an adlayer of Cp on Si-terminated TaSi2(10-12), 2.04 nm² cell | optB88-vdW//rev-vdW-DF2 (remark: not checked against measurements; the surface itself rearranges) | average formation energy per adsorbed species at 5.4 per square nanometre, relative to CH4 and H2 in the gas phase: 5.89 eV
surface reaction CCN_ads → CN_ads + C_ads over Rh(111) | rev-vdW-DF2 | C···C distance in the TS, breaking bond: 1.84 angstrom | ν‡ (magnitude of the imaginary frequency, fixed slab): 460 cm⁻¹ | net charge on the adsorbate at the saddle point (Bader partitioning): -0.73 e | ZPE(TS) − ZPE(reactant state): -0.08 eV
rutile TiO2, (110) film clamped to the lattice of SnO2, space group Ima2, the ideal rutile cell's axes a ≤ b | r²SCAN+rVV10 (remark: not checked against measurements; undoped rutile TiO2 comes out much too soft) | avg. Ti polar shift ∥ a: 0.000 angstrom | b component of the average Ti polar displacement: 0.000 angstrom | mean Ti polar displacement along the c axis: 0.272 angstrom
reaction Ni(Cp)* → Ni(cyclo[CCHCHCHCH])* + H* on Ni/Si-terminated NiSi(111) | rev-vdW-DF2 (remark: this method puts whole depositions too far uphill) | surface reaction energy ΔE, each adsorbate in its own cell: -0.15 eV
C-type Sc2O3, Ge_Sc center, Wyckoff 8a site with 6 O neighbours, mean distance 2.12 Å, under the most favourable growth conditions, Δμ_Ge = 0 eV and Δμ_Sc = -5.41 eV relative to the elemental phases | r²SCAN with HSE06 band edges (remark: not checked against measurements) | defect formation energy of the +1 charge state for EF at the valence band edge: -2.60 eV | defect formation energy of the 0 charge state for EF at the valence band edge: 2.00 eV | defect formation energy of the -1 charge state for EF at the valence band edge: 5.67 eV | defect formation enthalpy with the Fermi energy at midgap: 0.24 eV
free pair of neutral calcium and manganese atoms, lowest electronic state found, unrestricted calculation | scalar-relativistic r²SCAN | net unpaired electron count at an internuclear distance of 0.2 Å: 1 | net unpaired electron count at an internuclear distance of 0.25 Å: 1 | net unpaired electron count at an internuclear distance of 0.3 Å: 1 | net unpaired electron count at an internuclear distance of 0.35 Å: 1 | net unpaired electron count at an internuclear distance of 0.4 Å: 1 | net unpaired electron count at an internuclear distance of 0.45 Å: 1
4H-SiC (space group P63mc), W_i center, 4H polytype, charge +1, spin 1/2, about C3v symmetry, nucleus: Si with 4 C at 1.83 to 1.88 Å, 3.99 Å from the atom with the most spin, mean of 3 alike | HSE06 hybrid DFT | Voronoi atomic spin population ρ: 0.007 electrons | PAW-sphere p spin population of the atom: -0.001 electrons | d-orbital spin population in the atom's PAW sphere: 0.003 electrons
[Cu(NH2OH)(OH)]⁰(aq), linear, singlet, ligand bound by 1 amine N, protonated at O on N; ligand, in any protonation state: hydroxylamine | B3LYP-D4/C-PCM with no outer waters | Cu-N(amino) bond length: 1.928 angstrom | Cu–OH bond length: 1.838 angstrom
MoH2Cp2 adsorbed on Mo(110) | detailed balance with unit sticking on RPBE//rev-vdW-DF2 (remark: the same calculation in rev-vdW-DF2 missed its lab check on binding energies; some starts fell apart, so it may be short-lived) | log10 of the thermal desorption rate constant k_des in s⁻¹ at 200 °C: 8.3 | log10 of the thermal desorption rate constant k_des in s⁻¹ at 300 °C: 10.0 | log10 of the thermal desorption rate constant k_des in s⁻¹ at 400 °C: 11.2
Cu2O(100) with 5.6 bridging OH/nm² (model of native copper oxide), reaction O-H* + CoCp(CO)2 → O-Co(CO)2* + CpH (CoCp(CO)2 = dicarbonyl(cyclopentadienyl)cobalt), lateral cell area 1.43 nm², under 10 Pa of gas | transition-state theory on r²SCAN+rVV10 (remark: this method missed its lab check on sticking probabilities; its electronic state is in doubt; with estimated vibrations) | base-10 logarithm of the Arrhenius A factor for reaction from the adsorbed precursor state in s⁻¹ at 250 °C: 12.0 | common logarithm of the forward reaction rate coefficient (per second, from the adsorbed state) at 250 °C: -2.0
alpha-quartz SiO2, Be_Si center, charge -1, spin 1/2, about C1 symmetry, nucleus: Si with 4 O at 1.61 to 1.62 Å, 1.61 Å from the atom with the most spin | PBEsol on HSE06 geometries (remark: the isotropic part lacks core polarization) | isotropic hyperfine constant a(²⁹Si): 17.2 MHz | anisotropic ²⁹Si hyperfine constant b (A∥ = a + 2b): 1.09 MHz
solid C10H32Si6 (SMILES C[SiH]1[Si](C)(C)[Si](C)(C)[SiH](C)[Si](C)(C)[Si]1(C)C), molecular crystal, space group P21/c, Z = 2 in the primitive cell | r²SCAN-D4//rev-vdW-DF2 (remark: the same calculation in rev-vdW-DF2 missed its lab check on differences between like compounds; melting and decomposition are ignored) | base-10 logarithm of the vapor pressure in Pa at 25 °C: 1.2 | base-10 logarithm of the vapor pressure in Pa at 50 °C: 2.4 | base-10 logarithm of the vapor pressure in Pa at 100 °C: 4.4 | base-10 logarithm of the vapor pressure in Pa at 150 °C: 5.9 | T_subl at p_sat = 1 Torr: 316 K
Si(110) surface with all other sites capped by H, band of the Si-H stretch of SiH bonded to three Si (one mode per cell) at the reacting site after the step SiH4(g) → SiH3* + H* (at two bonded surface atoms (bare Si and bare Si)), supercell cross-section 1.3 nm² | rev-vdW-DF2 (remark: not checked against measurements; the product may have lower forms) | IR intensity per cell from the dynamic dipole normal to the surface: 6.5 km/mol
the fcc Cu(111) / 1 atomic plane of bcc Ta(110) / fcc Cu(111) junction, listed from the bottom up, matched at 14:10:14 surface cells, strained by up to 2.1%, each crystal's close-packed rows turned from the last one's by 9° then 9°, the two leads aligned | r2SCAN meta-GGA (remark: this method missed its lab check; an idealized interface; a layer is distorted or partly rebuilt; it has moments that may be an artifact; a lower structure may exist) | work of adhesion between the tantalum and the upper copper: 3.96 J/m²
reaction SnH2I2(g) → SnHI2(g) + H(g) | ωB97M-V//ωB97X-D3(BJ) (remark: not checked against measurements) | bond dissociation energy D_0: 2.91 eV
h-BN (space group P63/mmc), O on N's site next to a vacancy of B, at the measured lattice, charge -2 | r2SCAN meta-GGA | average Bader charge of 2 B atoms 1.9 Å from the defect center: 2.27 e | average Bader charge of 2 N atoms 2.3 Å from the defect center: -2.18 e | q_Bader(N) for one atom 2.5 Å from the defect center: -2.21 e | q_Bader(N) for one atom 2.6 Å from the defect center: -2.21 e | q_Bader(B) for one atom 2.6 Å from the defect center: 2.22 e | q_Bader(B) for one atom 2.7 Å from the defect center: 2.22 e
amorphous indium gallium zinc oxide with an atomic ratio of In:Ga:Zn = 1:1:2, In atom (bonded to 5 O; 3.62 Å from the defect) at interstitial H (charge +1; as a hydroxyl; nearest metals Zn at 2.3 Å, Ga at 2.4 Å, Ga at 2.7 Å, Zn at 2.9 Å and Zn at 3.1 Å) | HSE06 on r²SCAN geometries (remark: such values missed their lab check, which had only other elements; a learned potential made the glass; includes a lasting rearrangement of the glass; the sign means little, as η is near 1) | ¹¹⁵In NQCC (C_Q): 287 MHz
beta-NiAl, Co_Ni center | RPBE (remark: not checked against measurements) | relaxation volume: -0.9 Å^3 | local moment of the impurity atom: 0.0 μB | ΔM_tot (defective minus pristine cell): 0.0 μB | slope of the defect formation energy versus biaxial strain in the (001) plane (tensile positive): 6 meV/% | formation energy change per unit tensile strain under [100] uniaxial stress: 2 meV/%
amorphous indium gallium zinc oxide with an atomic ratio of In:Ga:Zn = 4:1:1, O atom (bonded to 2 In, 1 Ga and 1 Zn; 2.79 Å from the defect) at an O vacancy holding one H (charge -1; as H on metal; the missing O was bonded to 4 In; nearest metals Ga at 1.7 Å, In at 1.7 Å, In at 1.8 Å, In at 3.2 Å and Zn at 3.6 Å) | r2SCAN meta-GGA (remark: such values missed their lab check; a learned potential made the glass; it may ionize in a larger cell; metals trap two of the electrons, and in HSE06 such forms are almost never as stable as charge +1) | ¹⁷O quadrupole coupling constant (C_Q): -1.48 MHz | electric-field-gradient (EFG) asymmetry η: 0.79
the aqueous oxidation of the Si-Si bond of Si(SiH3)(OH)2-SiH3 (a cluster model of silicon) by H2O2 with F⁻, 3 further explicit waters, etchant at 1 mol/L, its parts already together, multistep oxidation | PBE0-D3(BJ)/SMD//B3LYP-D4 (remark: this method missed its lab check) | activation free energy at 25 °C (largest rise from the reactants or any earlier minimum): 53.5 kJ/mol | lg(k/s⁻¹) per bond from Eyring theory at 25 °C and c(preassociated etchant) = 1 mol/L: 3.4
fragmentation of adsorbed SiI3N(CH3)2 into N(CH3)2 and SiI3 adspecies on Si-terminated NbSi2(10-12) | harmonic transition-state theory on optB88-vdW//rev-vdW-DF2 (remark: the same calculation in rev-vdW-DF2 missed its lab check on barriers; only an estimate, as no saddle converged; further bonds break past the saddle) | base-10 logarithm of the forward reaction rate constant in s⁻¹ at 200 °C: 12.5 | base-10 logarithm of the forward reaction rate constant in s⁻¹ at 300 °C: 12.6 | base-10 logarithm of the forward reaction rate constant in s⁻¹ at 400 °C: 12.7 | lg(k_rev/s⁻¹) at 300 °C, site-normalised, unit coverages: 1.5 | log10 of the reactive sticking coefficient at 300 °C: 0.0
gas-phase dissociative electron attachment e⁻ + HfI(NMe2)3 → HfI(NMe2)2 + NMe2⁻ | B2GP-PLYP-D3(BJ)//ωB97X-D3(BJ) (remark: not checked against measurements) | thermodynamic threshold energy at 0 K: 3.93 eV
an isolated pair of neutral Ge and Rb atoms, lowest electronic state found, positive if the Rb end is positive | scalar-relativistic r²SCAN | dipole moment at a separation of 0.3 Å: 2.87 D | dipole moment at a separation of 0.35 Å: 3.00 D | dipole moment at a separation of 0.4 Å: -0.31 D | dipole moment at a separation of 0.45 Å: 2.11 D | dipole moment at a separation of 0.5 Å: 2.21 D | dipole moment at a separation of 0.6 Å: 3.54 D
gas-phase reaction TiCl(NMe2)3 → TiCl(NMe2)2 + NMe2 | r²SCAN-D4//PBE0-D3(BJ) (remark: not checked against measurements) | bond dissociation enthalpy at 298 K: 329.0 kJ/mol